{"formula": "gaseous YOCl", "case": "name: chlorooxoyttrium", "xc": "G0W0@ωB97X-D3(BJ)//ωB97X-D3(BJ)", "remark": "not checked against measurements", "binding energy of occupied level 7 (counted from the highest, with levels of like energy grouped) [eV]": 32.8}